At the GGA-PBEsol level, the band of the O-H stretch of weakly hydrogen-bonded OH bonded to Si (the higher in wavenumber of 2 such; 2 modes per cell) at the reacting site before the step Ge-O-H* + HfCl4 → Ge-O-HfCl3* + HCl (earlier: GeCl4 binds at O-H and loses Cl as HCl, then H2O replaces the grafted group's Cl with OH, releasing HCl (three times)) on α-cristobalite SiO2(101) with 4.9 single silanols per nm² (1.6 nm² cell) (remark: such values missed their lab check in r2SCAN+rVV10) shows a harmonic wavenumber (intensity-weighted mean) of 3607 cm-1. At the r²SCAN+rVV10//rev-vdW-DF2 level, splitting of chemisorbed CH3CH(CH3)NH into adsorbed CH3CH(CH3)N and a hydrogen adatom on Al-terminated Ni2Al3(10-11) (remark: the same calculation in rev-vdW-DF2 missed its lab check) shows an activation barrier from the adsorbed reactant of 1.61 eV. According to HSE06 hybrid DFT, the C_O–Si_Hf pair in HfZrO4 in #7 (polar orthorhombic phase, Hf and Zr in alternate (001) planes, charge -1, spin 1/2, on the O site with 2 Hf and 2 Zr at a mean 2.19 Å, about C1 symmetry, nucleus: O with 2 Zr at 2.03 to 2.12 Å and 1 Hf at 2.04 Å, 2.48 Å from the atom with the most spin) (remark: this charge is never the stable one) has a principal ¹⁷O hyperfine value (smallest in size) of -32.3 MHz, a principal ¹⁷O hyperfine value (middle in size) of -32.5 MHz, a principal ¹⁷O hyperfine value (largest in size) of -61.6 MHz and a core-polarization part of the isotropic ¹⁷O hyperfine coupling of 7.47 MHz. At the B3LYP-D4/C-PCM level, the first intermediate in the aqueous cleavage of the Si-C bond of Si(OH)3-CH2Si(OH)3 (a cluster model of SiC or SiCO) by acid hydrolysis with H3O⁺ (3 further explicit waters, etchant at 1 mol/L, dissociative path; at this point: with the bond whole) shows a Si-C distance (bond to the leaving group) of 1.992 Å.